Task: estimate the DFT (r2SCAN) result for Sc2InGaN4 [P2/m].
Answer: theoretical energy gap 2.00 eV

Q: What does HISS give for Hf3N [R-3c]?
A: The theoretical energy gap is 0.00 eV.

Task: estimate the HISS result for WN [P-62m].
Answer: theoretical energy gap 0.00 eV

Task: estimate the hybrid DFT (HSE06) result for YNbO4 [P2/c].
Answer: theoretical energy gap 4.97 eV
As measured, YNbO4 (C2/c) has an optical gap of 4.3 eV (luminescence excitation spectrum).

Q: What does hybrid DFT (HSE06) give for TaTiW3 [I4mm]?
A: The theoretical energy gap is 0.00 eV.

Q: What does evGW0@PBEsol give for BeCd3Te4 [I-42m]?
A: The theoretical energy gap is 1.98 eV.

Q: What does hybrid DFT (HSE06) give for L12 PtNi3 ((001) biaxial strain, ε = +1.5%)?
A: The theoretical energy gap is 0.00 eV.

Q: What does hybrid DFT (HSE06) give for CdGaSbSe [R3m]?
A: The theoretical energy gap is 0.87 eV.

Q: What does hybrid DFT (HSE06) give for La2Pd4Pt3AuAg2 [Pm]?
A: The theoretical energy gap is 0.00 eV.

Q: What does DFT (r2SCAN) give for Cd4Hg2Se2TeS3 [C2] (pressurized to 4 GPa)?
A: The theoretical energy gap is 0.73 eV.

Task: estimate the mBJ result for CdZn2Se3 [Imm2].
Answer: theoretical energy gap 2.36 eV

Q: What does DFT (r2SCAN) give for Lu2VAsO8 [I-4m2]?
A: The theoretical energy gap is 3.83 eV.